DFT results

1. dissociation of adsorbed MoOCl4 into adsorbed MoCl4 and O on C2H5-precovered Mo(110) (3.6 C2H5 per nm²), lateral cell area: 1.12 nm²: harmonic transition-state theory on r2SCAN+rVV10//rev-vdW-DF2 (remark: the same calculation in rev-vdW-DF2 missed its lab check on clean surfaces' barriers; the barrier may be too high, as the path starts above the reactants' lowest state; the layer rearranges into a higher form than its reference, and a lower one may exist; may be too fast, as any rise to the separated fragments isn't counted) log10(sr) at 300 °C, with sr the reactive sticking coefficient without blocking by the layer 0.0
2. RuO3(ads) → RuO2(ads) + O(ads) on Ru(0001) at an I precoverage of 5.9 nm⁻², lateral cell area: 1.02 nm²: harmonic transition-state theory on RPBE//rev-vdW-DF2 (remark: the saddle has no imaginary mode on a rigid slab; any barrier to entering the layer is left out) log10(sr) at 300 °C, with sr the reactive sticking coefficient without blocking by the layer 0.0